{"formula": "F on N's site in a stack of monoclinic ZrO2(010) between TiN(001) electrodes with 5.5 more O per nm²", "case": "electrode surface layer at interface 1, local coordination 5×Ti, areal concentration 9.2×10¹³ cm⁻²", "xc": "HSE", "remark": "one site in one model; only its sign was checked against measurements", "change in electron barrier height, ΔΦB,n (positive = higher EWF) [eV]": 0.03}
{"formula": "CH3NHCH2 adsorbed on Ni-terminated δ-Ni2Si(100) (axes b < a < c)", "xc": "r²SCAN+rVV10//rev-vdW-DF2", "remark": "the same calculation in rev-vdW-DF2 missed its lab check", "energy of formation from CH4(g), NH3(g) and H2(g) [eV]": 1.25}
{"formula": "the reaction CH3CH2O* → CH3CHO* + H* on Rh(111)", "xc": "harmonic transition-state theory on optB88-vdW//rev-vdW-DF2", "remark": "the same calculation in rev-vdW-DF2 missed its lab check on barriers", "log10 k_fwd (s⁻¹) at 200 °C": 7.1, "log10 k_fwd (s⁻¹) at 300 °C": 8.1, "log10 k_fwd (s⁻¹) at 400 °C": 8.8, "log10 of the reverse rate constant in s⁻¹ at 300 °C, per site at unit coverages": 6.7}
{"formula": "monoclinic HfO2(010) between Pt(111) electrodes", "case": "Hf atom (bonded to 7 O at 2.05 to 2.22 Å; 5.3 Å into the monoclinic HfO2(010) from the electrode's outer plane) in a stack", "xc": "r²SCAN ΔSCF", "remark": "atoms' shifts narrowly missed their lab check; one small model of the interface; the shift's zero is unsure by a few tenths of an eV; the frozen core made Hf's shifts 21% too large in test molecules", "Hf 4f CLS vs. mean BE in m-HfO2(010) at 3–5.5 Å from the metal [eV]": -0.17}
{"formula": "O vacancy in a stack of amorphous SiO2 sandwiched between Mo(110) electrodes, with an excess of 1.8 O per nm²", "case": "N = 8.9×10¹³ cm⁻², 1.7 Å from the electrode's outermost plane at interface 1, site with 2 Mo and 1 Si bonds", "xc": "HSE", "remark": "one site in one model; only metastable here; includes a wider rearrangement of the stack; only its sign was checked against measurements", "change in electron barrier height, ΔΦB,n (positive = higher EWF) [eV]": 0.15}
{"formula": "V_O near the m-HfO2(001)/a-SiO2 interface", "case": "d = 2.5 Å from interface 1 into the monoclinic HfO2 layer, site with 4 Hf nearest neighbours", "xc": "HSE", "remark": "one site in one model; this method missed its lab check", "isotropic Hf-177 hyperfine coupling constant of the atom with the largest spin density, charge state +1 [MHz]": 241.3}
{"formula": "dimerized Ge(100)-(2×1) slab with one Ge–OH and one Ge–H bond per dimer (all Ge–OH on the same side of the row)", "case": "band of the bend of GeH bonded to three Ge (8 modes per cell), cell area 1.3 nm²", "xc": "GGA-PBEsol", "remark": "not checked against measurements; rough, from few k-points", "IR band intensity per simulation cell (sum over both field directions parallel to the surface) [km/mol]": 4300}
{"formula": "W(110) with adsorbed CH3C(C)CH3", "xc": "RPBE//rev-vdW-DF2", "remark": "the same calculation in rev-vdW-DF2 missed its lab check", "reaction energy of formation from gaseous CH4 and gaseous H2 [eV]": 3.36}
{"formula": "amorphous SiO2 surface with an OH density of 4.1 nm⁻²", "case": "reaction C6H4N3* + H2 → benzotriazole + H* at a full inhibitor layer of benzotriazole (bound by benzotriazole + OH* → C6H4N3* + H2O; 2.1 per nm²), A = 1.45 nm², P = 10 Pa", "xc": "transition-state theory on r²SCAN+rVV10", "remark": "this method missed its lab check on layers' densities and losses; one patch of a glass that a learned potential made; the slab has a lower form", "Arrhenius activation energy for reaction from the adsorbed state (250 °C) [eV]": 1.54, "log10 of the forward prefactor in s⁻¹ at 250 °C, with the adsorbed state as the initial state": 9.4, "log10(k/s⁻¹) from the adsorbed state at 250 °C": -5.4, "log10 kr (reverse reaction, kr in s⁻¹) at 250 °C": 0.1, "kB T² d ln k_des/dT for the gaseous product at 250 °C [eV]": 0.79, "log10 of the frequency factor for desorption of the gaseous product in s⁻¹ at 250 °C": 17.3}
{"formula": "initially bare Ir(111), after adsorbing 15.7 Br per nm²", "case": "reaction Br(g) → Br(surface), 0.76 nm² cell", "xc": "RPBE//r²SCAN+rVV10", "remark": "r2SCAN+rVV10 missed its lab check; a rebuilt layer, which a real surface needn't reach", "avg. reaction energy, zero to current coverage [eV]": -1.55}
{"formula": "MgO", "sg": "Fm-3m", "case": "Zr on Mg's site, charge +2, no free-carrier scattering, 1e20 defects/cm³", "xc": "PBEsol (partly with r²SCAN force constants) + T-matrix and Boltzmann transport", "remark": "the same calculation in r2SCAN missed its lab check on dopants that give free carriers; the defect's scattering is probably a little low", "lattice thermal conductivity κL at 200 K [W/(m K)]": 56.3, "lattice thermal conductivity κL at 400 K [W/(m K)]": 30.2, "lattice thermal conductivity κL at 600 K [W/(m K)]": 20.3}
{"formula": "SiH3 adlayer on the Si-terminated ZrSi2(021) surface (c < a < b)", "case": "surface cell area 0.92 nm²", "xc": "rev-vdW-DF2", "remark": "not checked against measurements", "ΔEf per adsorbate at 1.1 nm^-2 vs. SiH4(g) and H2(g), mean [eV]": -1.14, "ΔEf per adsorbate at 2.2 nm^-2 vs. SiH4(g) and H2(g), mean [eV]": -1.08, "ΔEf per adsorbate at 3.3 nm^-2 vs. SiH4(g) and H2(g), mean [eV]": -0.92, "ΔEf per adsorbate at 4.4 nm^-2 vs. SiH4(g) and H2(g), mean [eV]": -0.84, "ΔEf per adsorbate at 5.5 nm^-2 vs. SiH4(g) and H2(g), mean [eV]": -0.79, "ΔEf per adsorbate at 6.6 nm^-2 vs. SiH4(g) and H2(g), mean [eV]": -0.71}